DFT results

iron sesquioxide (Fe2O3) [R-3c], Be_Fe, Be doping level: 12.5% / DFT (r2SCAN) / D(E) averaged from about 0.4 eV below to about 0.4 eV above E_F: 0.285 states/eV per atom / spin polarisation near the Fermi level: -81.98 % / total spin magnetic moment of the cell: 28 μ_B / maximum atom-resolved spin moment: 4.128 μ_B
Cd3SbBr3 [Pm-3m] / DFT (PBEsol) / D(E) averaged from about 0.4 eV below to about 0.4 eV above E_F: 0.211 states/eV per atom / shear modulus (VRH average): 18.36 GPa / VRH Young's modulus: 48.74 GPa / elastic tensor component C11: 90.56 GPa / elastic tensor component C12: 25.29 GPa / elastic tensor component C44: 12.24 GPa
Si2SSe3 [Cm], I_Se (site 1 of 3), 1-in-24 replacement / M08-HX (remark: doubtful) / theoretical widest gap in the density of states around E_F: 2.627 eV
bismuth selenide iodide (BiSeI) [Pnma], (0 1 0) facet, 8.5 Å thick / r²SCAN+D3(BJ) / ionization potential: 6.13 eV [observed: BiSeI (Pnma): ionisation energy 6.3 eV (approximate, BiOI contamination on sample surface)]
Mg6NiO8 [Fm-3m] / SCAN / volume per atom: 9.5 Å³/atom
Pd2InGa [P63/mmc], Sn substituting for In, 1 in 8 / DFT (PBEsol) / D(E) averaged from about 0.4 eV below to about 0.4 eV above E_F: 0.282 states/eV per atom
SrOsO3 [C2/m] / MACE-MPA-0 (machine-learned potential) (remark: without LO-TO splitting) / top zone-centre optical mode: 671 cm-1
CaP4 [P21/c], (010) surface, 5.2 Å film / DFT (PBEsol) / surface formation energy: 0.72 J m-2
AgIn5 [P4/mmm] / DFT (r2SCAN) / a: 3.240 Å / cell parameter along the c axis: 13.92 Å / mass density: 7.749 g cm⁻³ / mean nearest-neighbor separation: 3.130 Å / shortest interatomic contact: 3.019 Å
RbLi2F3 [Immm] / DFT (LDA) (remark: doubtful: it includes the strain energy of another functional's geometry) / formation energy from the elements: -3.01 eV atom⁻¹
D019 Fe3Sn [P6_3/mmc], W_Sn, 1-in-6 replacement / DFT (r2SCAN) / D(E) averaged from about 0.4 eV below to about 0.4 eV above E_F: 0.655 states/eV per atom / spin polarisation near the Fermi level: -36.63 % / total spin magnetic moment of the cell: 46.09 μ_B / maximum atom-resolved spin moment: 2.779 μ_B
Y4Au3Zn [Pmm2], neutral Au vacancy (site 2 of 3), 32-atom cell / SOGGA / D(E) averaged from about 0.4 eV below to about 0.4 eV above E_F: 0.887 states/eV per atom